Experimentally, AlAs (zincblende, F-43m) has an electron affinity of 3.51 eV (298 K). Calculations on the (110) surface plane of aluminium arsenide (AlAs) (12.2 Å film) with DFT-PBEsol yield an electron affinity of 4.4 eV.

With DFT-PBE, we obtain for triclinic AlGaIn2S3Se3 (P1, #1) a volume of 22 Å³/atom.

With DFT-r2SCAN, we obtain for a neutral Sb_Au center in cubic gold diantimonide (AuSb2) (Pa-3, #205) (24-atom cell) a density of states within about 0.4 eV of the Fermi level of 0.360 states/eV per atom.

With DFT-PBE, we obtain for the (11-20) surface plane of trigonal MgSSeZn (P3m1, #156) (8.1 Å film) a surface energy of 0.4 J/m2.

Calculations on the (100) surface plane of orthorhombic diindium trioxide (In2O3) (Pbcn, #60) (8.0 Å film) with PET-OMat-S (machine-learned potential) yield a surface energy of 1.0 J/m2.

With SevenNet-0 (machine-learned potential), we obtain for InGa4PSb4 (Cm) an elastic Debye temperature of 195.1 K.

Calculations on a (100)-oriented slab of platinum digermanide (PtGe2) (about 12 Å thick) with DFT (LDA) yield a work function of 5.0 eV.

With DFT-PBEsol, we obtain for the (010) surface plane of orthorhombic AuCuIn8 (C222, #21) (17.9 Å film) (remark: doubtful) a density of states within about 0.2 eV of the Fermi level of 0.385 states/eV per atom.